| Compound | Symmetry | Theory | Gravimetric heat capacity at constant volume (298 K) [J/g·K] |
|---|---|---|---|
| CdIn4P4Se | R3m | r2SCAN+rVV10 | 0.295 |